Computed values

Task: estimate the LAK on r2SCAN geometries result for an O atom (bonded to 1 In, 1 Ga and 2 Zn; 2.72 Å from the defect) at interstitial H (charge -1; as H on metal; nearest metals Zn at 1.8 Å, In at 2.0 Å, Ga at 2.8 Å, Ga at 3.1 Å and In at 3.2 Å) in am-InGaZnO4 (remark: such values missed their lab check; a learned potential made the glass; usually not the lowest form at this charge; the sign means little, as η is near 1).
Answer: NQCC C_Q for ¹⁷O -2.23 MHz

Task: estimate the HSE06 on r2SCAN geometries result for an O atom (bonded to 4 In; 2.57 Å from the defect) at an O vacancy holding two H (charge 0; as two H on metals; the missing O was bonded to 4 In; nearest metals In at 2.1 Å, In at 2.1 Å, In at 2.3 Å, In at 2.5 Å and In at 3.5 Å) in amorphous In-Zn-O with In:Zn = 1:1 (remark: such values missed their lab check; a learned potential made the glass; includes a lasting rearrangement of the glass).
Answer: NQCC C_Q for ¹⁷O 1.58 MHz

Q: What does HSE06 on r2SCAN geometries give for an O atom (bonded to 3 In and 1 Ga at 1.82 to 2.35 Å) in amorphous In-Ga-Zn oxide (In:Ga:Zn = 4:2:3) (defect-free, quenched sample 1) (remark: such values missed their lab check; a learned potential made the glass)?
A: The NQCC C_Q for ¹⁷O is -2.78 MHz.

Task: estimate the LAK on r2SCAN geometries result for an O atom (bonded to 2 In and 2 Zn; 3.07 Å from the defect) at an O vacancy holding two H (charge 0; as two H on metals; the missing O was bonded to 1 In, 1 Ga and 2 Zn; nearest metals Zn at 1.9 Å, Ga at 1.9 Å, Zn at 2.2 Å, In at 2.8 Å and Ga at 3.4 Å) in a-InGaZnO (In:Ga:Zn = 3:1:2) (remark: such values missed their lab check; a learned potential made the glass).
Answer: NQCC C_Q for ¹⁷O -1.43 MHz

Q: What does LAK on r2SCAN geometries give for an O atom (neighbours Zn at 1.96 Å (which has 4 O), Zn at 1.99 Å (4 O), In at 2.05 Å (5 O); 3.53 Å from the defect) at an O vacancy (charge 0; the missing O was bonded to 2 In and 1 Ga; nearest metals Ga at 1.5 Å, In at 1.8 Å, Zn at 3.2 Å, In at 3.3 Å and Zn at 3.4 Å) in a-InGaZnO (In:Ga:Zn = 5:1:6) (remark: such values missed their lab check; a learned potential made the glass; includes a lasting rearrangement of the glass; the sign means little, as η is near 1)?
A: The NQCC C_Q for ¹⁷O is -3.59 MHz and the η_Q is 0.97.

Q: What does LAK on r2SCAN geometries give for an O atom (bonded to 4 In at 2.15 to 2.55 Å) in a-InGaZnO (In:Ga:Zn = 4:1:1) (quenched sample no. 3, free of defects) (remark: such values missed their lab check; a learned potential made the glass; the sign means little, as η is near 1)?
A: The NQCC C_Q for ¹⁷O is -1.59 MHz.

Task: estimate the DFT-r2SCAN result for an O atom (bonded to 2 In and 1 Ga; 3.39 Å from the defect) at an O vacancy holding two H (charge +2; as one H on metal and a hydroxyl; the missing O was bonded to 2 In and 1 Ga; nearest metals Ga at 1.9 Å, In at 2.3 Å, In at 2.3 Å, Ga at 3.6 Å and In at 3.7 Å) in amorphous In-Ga-O with In:Ga = 1:1 (remark: such values missed their lab check; a learned potential made the glass).
Answer: NQCC C_Q for ¹⁷O 5.39 MHz and η_Q 0.52

Q: What does HSE06 on r2SCAN geometries give for an O atom (neighbours Zn at 1.89 Å (which has 4 O), Zn at 1.92 Å (4 O), Zn at 1.94 Å (4 O); 2.44 Å from the defect) at interstitial H (charge -1; as H on metal; nearest metals Zn at 1.7 Å, Zn at 1.8 Å, Zn at 2.4 Å, Zn at 2.6 Å and Zn at 2.6 Å) in a-InGaZnO (In:Ga:Zn = 1:1:4) (remark: such values missed their lab check; a learned potential made the glass; usually not the lowest form at this charge)?
A: The NQCC C_Q for ¹⁷O is 4.41 MHz and the η_Q is 0.34.